First-principles data

At the DFT (PBEsol) level, hcp-Ru STGB (11-22)[1-100] with Sn solute (one impurity atom per 0.95 nm²) (remark: only its sign in r2SCAN was checked against measurements) shows a Rice-Wang change in the work of separation per solute atom (negative if embrittling) (solute at its most stable site on either fracture surface) of -2.38 eV.
According to r2SCAN meta-GGA, fcc Cu symmetric tilt Σ5 (310)/[001] GB with Zr solute (one impurity atom per 0.81 nm²) (remark: only its sign was checked against measurements) has a Rice-Wang change in the work of separation per solute atom (negative if embrittling) (solute left where the cleavage finds it) of 1.37 eV and a change in the work of separation per area (solute left where the cleavage finds it) of 0.27 J/m².
At the DFT (PBEsol) level, interstitial H at the coincidence interface of C54 TiSi2(001) with Si-terminated 3C-SiC(111) (one solute atom per 0.59 nm², matched at 3:7 surface cells, rotated by 10.7°, SiC strained by 1.6% and 1%, with a the shortest axis and c the longest) (remark: the same calculation in r2SCAN missed its lab check; an idealized interface, with no sites tried inside the SiC) shows a Rice-Wang change in the work of separation per solute atom (negative if embrittling) (solute on the TiSi2 fracture surface) of -0.36 eV.
At the r2SCAN meta-GGA level, Re at the Σ11 (332)[1-10] symmetric tilt grain boundary in bcc Mo (one solute atom per 0.93 nm²) (remark: only its sign was checked against measurements) shows a Rice-Wang change in the work of separation per solute atom (negative if embrittling) (solute left where the cleavage finds it) of 0.74 eV and a change in the work of separation per area (solute left where the cleavage finds it) of 0.13 J/m².
At the DFT (PBEsol) level, interstitial N at the coincidence interface of C54 TiSi2(001) with Ti-terminated TiN(111) (one solute atom per 1.38 nm², matched at 7:19 surface cells, rotated by 4.2°, TiN strained by -3.1% and -3.6%, with a the shortest axis and c the longest) (remark: the same calculation in r2SCAN missed its lab check; an idealized interface, with no sites tried inside the TiN; the host has moments that may be an artifact; the interface was relaxed in a higher electronic state; the conductor would break within itself first) shows a Rice-Wang change in the work of separation per solute atom (negative if embrittling) (solute on the TiSi2 fracture surface) of 0.06 eV.
According to RPBE, Ta at the coincidence interface of Mo(110) with TiN(001) (one solute atom per 0.84 nm², matched at 12:10 surface cells, rotated by 26.2°, TiN strained by -1.9% and -4.1%) (remark: the same calculation in r2SCAN missed its lab check; an idealized interface, with no sites tried inside the TiN; the fracture surfaces are metastable) has a Rice-Wang change in the work of separation per solute atom (negative if embrittling) (solute on the TiN fracture surface) of 4.99 eV.
According to r2SCAN meta-GGA, Cl segregant at the coincidence interface between Rh(111) and β-Si$_3$N$_4$(0001) (one solute per 1.56 nm² of interface, lattice-matched at 25:3 surface cells with a 30° twist, mismatch strain of 2% and 2% taken up by Si$_3$N$_4$) (remark: this method missed its lab check; an idealized interface, with no sites tried inside the Si3N4; the host has moments that may be an artifact; may not be fully relaxed) has a Rice-Wang change in the work of separation per solute atom (negative if embrittling) (solute on the Rh fracture surface) of -2.67 eV and a change in the work of separation per area (solute on the Rh fracture surface) of -0.27 J/m².
According to DFT (PBEsol), S on the Ni sublattice at the Σ9 (221)[1-10] symmetric tilt GB of CsCl-ordered NiAl (one impurity atom per 0.74 nm²) (remark: not checked against measurements; the cut leaves faces that lie above the crystal's plain ones) has a Rice-Wang change in the work of separation per solute atom (negative if embrittling) (solute left where the cleavage finds it) of -3.13 eV.
At the RPBE level, Al at the coincidence interface of Mo(110) with Ta-terminated WC-type TaN(0001) (one solute atom per 1.05 nm², matched at 15:14 surface cells, rotated by 0.4°, TaN strained by 1.4% and -0.7%) (remark: the same calculation in r2SCAN missed its lab check; an idealized interface, with no sites tried inside the TaN) shows a Rice-Wang change in the work of separation per solute atom (negative if embrittling) (solute on the TaN fracture surface) of 0.34 eV.
At the DFT (PBEsol) level, RuAl (CsCl prototype), Σ5 (310)[001] symmetric tilt GB, Co on Ru site (one impurity atom per 0.84 nm²) (remark: not checked against measurements; the host has moments that may be an artifact) shows a Rice-Wang change in the work of separation per solute atom (negative if embrittling) (solute at its most stable site on either fracture surface) of -0.54 eV.
At the DFT (PBEsol) level, Cl on the Ru site at the coincidence interface between RuAl(110) and N-terminated TiN(111) (one solute per 1.64 nm² of interface, lattice-matched at 13:21 surface cells with a 11.3° twist, mismatch strain of 1.7% and -1.2% taken up by TiN) (remark: the same calculation in r2SCAN missed its lab check; an idealized interface, with no sites tried inside the TiN) shows a Rice-Wang change in the work of separation per solute atom (negative if embrittling) (solute on the RuAl fracture surface) of -2.47 eV.
At the RPBE level, P substituting for Co at the coincidence interface of Si-terminated CoSi2(111) with Ti(0001) (solute coverage 1 atom per 0.86 nm², 7:12 coincidence cell, 10.9° rotation, Ti strained -2.2% and -2.2%) (remark: the same calculation in r2SCAN missed its lab check; an idealized interface, with no sites tried inside the Ti; the partner has distorted; the fracture surfaces are metastable; the interface was relaxed in a higher electronic state; the conductor would break within itself first) shows a Rice-Wang change in the work of separation per solute atom (negative if embrittling) (solute on the CoSi2 fracture surface) of -1.17 eV.
According to r2SCAN meta-GGA, P at the Cu(111)/TaN(0001) coincidence interface with Ta-terminated WC-type TaN (one solute per 0.66 nm² of interface, lattice-matched at 4:3 surface cells with a 30° twist, mismatch strain of -0.6% and -0.6% taken up by TaN) (remark: this method missed its lab check; an idealized interface, with no sites tried inside the TaN; the host has moments that may be an artifact; the conductor would break within itself first) has a Rice-Wang change in the work of separation per solute atom (negative if embrittling) (solute on the Cu fracture surface) of -0.21 eV and a change in the work of separation per area (solute on the Cu fracture surface) of -0.05 J/m².
At the DFT (PBEsol) level, interstitial B at the coincidence interface of NiAl(110) with bcc Ta(110) (solute coverage 1 atom per 0.70 nm², 2:3 coincidence cell, 0° rotation, Ta strained 0.1% and 0.1%) (remark: the same calculation in r2SCAN missed its lab check; an idealized interface, with no sites tried inside the Ta; the conductor would break within itself first) shows a Rice-Wang change in the work of separation per solute atom (negative if embrittling) (solute on the NiAl fracture surface) of 1.92 eV.
At the r2SCAN meta-GGA level, interfacial Sn in the Cu(111)/Al$_2$O$_3$(0001) coincidence interface (alpha polymorph of Al$_2$O$_3$, Al-terminated) (one solute per 0.72 nm² of interface, lattice-matched at 13:4 surface cells with a 13.9° twist, mismatch strain of -4.2% and -4.2% taken up by Al$_2$O$_3$) (remark: this method missed its lab check; an idealized interface, with no sites tried inside the Al2O3; the cell's two interfaces act on each other across the thin layer; the fracture surfaces are metastable) shows a Rice-Wang change in the work of separation per solute atom (negative if embrittling) (solute on the Cu fracture surface) of -1.10 eV and a change in the work of separation per area (solute on the Cu fracture surface) of -0.24 J/m².
According to r2SCAN meta-GGA, interstitial B at the coincidence interface of RhAl(110) with O-terminated α-quartz SiO2(0001) (one solute atom per 1.25 nm², matched at 10:6 surface cells, rotated by 0°, SiO2 strained by 0.9% and -1.1%) (remark: this method missed its lab check; an idealized interface, with no sites tried inside the SiO2; the partner has distorted; a lower structure may exist; the conductor would break within itself first; the fracture surfaces are metastable; the bare oxygen-rich face may have a lower form) has a Rice-Wang change in the work of separation per solute atom (negative if embrittling) (solute on the RhAl fracture surface) of 0.11 eV and a change in the work of separation per area (solute on the RhAl fracture surface) of 0.01 J/m².
At the r2SCAN meta-GGA level, interfacial Co in the Ir(111)/SiO$_2$(0001) coincidence interface (crystalline SiO$_2$, α-quartz structure, O-terminated) (one solute per 0.83 nm² of interface, lattice-matched at 13:4 surface cells with a 13.9° twist, mismatch strain of -0.4% and -0.4% taken up by SiO$_2$) (remark: this method missed its lab check; an idealized interface, with no sites tried inside the SiO2; the partner has distorted; the fracture surfaces are metastable; the bare oxygen-rich face may have a lower form) shows a Rice-Wang change in the work of separation per solute atom (negative if embrittling) (solute on the Ir fracture surface) of 0.47 eV and a change in the work of separation per area (solute on the Ir fracture surface) of 0.09 J/m².
According to RPBE, Si-site W at the (110) twin boundary in NiSi (MnP structure type) (one impurity atom per 0.68 nm²) (remark: not checked against measurements; the fracture surfaces are metastable) has a Rice-Wang change in the work of separation per solute atom (negative if embrittling) (solute left where the cleavage finds it) of 0.58 eV.
At the r2SCAN meta-GGA level, the O interstitial at the CoSi$_2$(111)/3C-SiC(111) coincidence interface with both sides Si-terminated (one solute per 1.10 nm² of interface, lattice-matched at 9:13 surface cells with a 13.9° twist, mismatch strain of 1.5% and 1.5% taken up by SiC) (remark: this method missed its lab check; an idealized interface, with no sites tried inside the SiC; includes a transfer of charge that parted faces wouldn't have) shows a Rice-Wang change in the work of separation per solute atom (negative if embrittling) (solute on the SiC fracture surface) of -0.87 eV and a change in the work of separation per area (solute on the SiC fracture surface) of -0.13 J/m².
According to DFT (PBEsol), S-for-Si substitution at the fluorite NiSi$_2$ Σ3 (111)[1-10] STGB (one impurity atom per 0.88 nm²) (remark: not checked against measurements) has a Rice-Wang change in the work of separation per solute atom (negative if embrittling) (solute at its most stable site on either fracture surface) of 0.10 eV.
At the RPBE level, RhAl (CsCl prototype), Σ5 (310)[001] symmetric tilt GB, P on Al site (one impurity atom per 0.84 nm²) (remark: not checked against measurements) shows a Rice-Wang change in the work of separation per solute atom (negative if embrittling) (solute at its most stable site on either fracture surface) of -1.12 eV.
According to RPBE, carbon on Si sites in the tetragonal MoSi$_2$(110) / Ti-terminated TiN(111) coincidence interface (one solute per 0.71 nm² of interface, lattice-matched at 4:9 surface cells with a 0.1° twist, mismatch strain of 0.9% and 0.6% taken up by TiN) (remark: the same calculation in r2SCAN missed its lab check; an idealized interface, with no sites tried inside the TiN; the conductor would break within itself first) has a Rice-Wang change in the work of separation per solute atom (negative if embrittling) (solute on the TiN fracture surface) of -0.80 eV.
According to RPBE, Ru at the coincidence-site-lattice (CSL) interface of Cu(111) and trigonal Ta$_2$N(0001) with Ta termination (one solute per 0.72 nm² of interface, lattice-matched at 13:9 surface cells with a 13.9° twist, mismatch strain of -1.2% and -1.2% taken up by Ta$_2$N) (remark: the same calculation in r2SCAN missed its lab check; an idealized interface, with no sites tried inside the Ta2N; the conductor would break within itself first) has a Rice-Wang change in the work of separation per solute atom (negative if embrittling) (solute on the Ta2N fracture surface) of -0.32 eV.
At the RPBE level, arsenic substituted for silicon at the (101) twin boundary in C54-structured TiSi$_2$ (0.80 nm² of boundary area per solute atom, cell axes in order of increasing length a, b, c) (remark: not checked against measurements) shows a Rice-Wang change in the work of separation per solute atom (negative if embrittling) (solute at its most stable site on either fracture surface) of -1.03 eV.